First-principles data

Ga–Sb bond cleavage in GaCl₂(H₂O)-SbH₂ (a cluster model of GaSb) by H₃PO₄ in aqueous solution, 3 further explicit waters, etchant at 1 mol/L, direct path with no adduct; LC-ωPBE-D3(BJ)/SMD//B3LYP-D4 (remark: this method missed its lab check; includes the metal's uptake of water; the metal may hold too few waters); reactant-complex free energy at 25 °C, referenced to the free reactants 4.7 kJ mol⁻¹; Gibbs free energy of the transition state (Ga–O formation, Ga–Sb cleavage, 2 H transfers) relative to the separated reactants at 25 °C 92.5 kJ mol⁻¹; free energy of the product complex with respect to the isolated reactants at 25 °C -9.0 kJ mol⁻¹
water attack on the SiN_x model cluster Si(NH₂)₃-NHSi(NH₂)₃ in the aqueous phase with rupture of the Si–N bond, 3 further explicit waters, in pure water, associative path; ωB97M-V/SMD//B3LYP-D4 (remark: this method missed its lab check); reactant-complex free energy at 25 °C, referenced to the free reactants 5.4 kJ mol⁻¹; Gibbs free energy of the first transition state (Si-O bond formation) relative to the separated reactants at 25 °C 72.1 kJ mol⁻¹; free-energy difference at 25 °C (first intermediate, an adduct, minus separated reactants) -6.5 kJ mol⁻¹; G_rel of the 2nd TS (2 H transfers, T = 25 °C, zero at isolated reactants) 30.7 kJ mol⁻¹; Gibbs energy ΔG of the 2nd intermediate (addition complex) relative to the infinitely separated reactants at 25 °C 9.1 kJ mol⁻¹; ΔG‡ for Si-N bond cleavage via TS3 measured from the separated reactants at 25 °C 25.5 kJ mol⁻¹
Si–C bond cleavage in the SiC or SiCO cluster model Si(OH)₃-CH₂SiH₃ by H₃PO₄ in aqueous solution, 3 further explicit waters, etchant at 1 mol/L, dissociative path; LC-ωPBE-D3(BJ)/SMD//B3LYP-D4 (remark: this method missed its lab check); reactant-complex free energy at 25 °C, referenced to the free reactants 26.2 kJ mol⁻¹; free energy ΔG of the first reaction intermediate (scissile bond intact) relative to the separate reactants at 25 °C 148.3 kJ mol⁻¹; Gibbs free energy of the second intermediate (bond cleaved, nothing in its place) relative to the separated reactants at 25 °C 132.3 kJ mol⁻¹; Gibbs energy of the third intermediate relative to the separated reactants (with the bond broken and nothing in its place, 25 °C) 129.6 kJ/mol; Gibbs energy change from the isolated reactants to the fourth transition state (silicon–oxygen bond formation) at 25 °C 139.8 kJ mol⁻¹; free energy of the product complex with respect to the isolated reactants at 25 °C -57.2 kJ mol⁻¹
OH⁻-mediated Ge–Ge scission of GeH(SiH₃)₂-GeH₃ (a cluster representing SiGe) in aqueous medium, 3 further explicit waters, etchant at 1 mol/L, direct path with no adduct; LC-ωPBE-D3(BJ)/SMD//B3LYP-D4 (remark: this method missed its lab check); reactant-complex free energy at 25 °C, referenced to the free reactants 34.6 kJ mol⁻¹; free energy of the first transition state (Ge–O bond formation, Ge–Ge bond breaking and hydrogen transfer) with respect to the isolated reactants at 25 °C 105.7 kJ mol⁻¹; relative free energy of the post-cleavage intermediate carrying a new group on its center (25 °C, sum of isolated reactants set to zero) 105.9 kJ mol⁻¹; Gibbs free energy of the second transition state (H transfer) relative to the separated reactants at 25 °C 127.3 kJ mol⁻¹; free energy of the product complex with respect to the isolated reactants at 25 °C 51.7 kJ mol⁻¹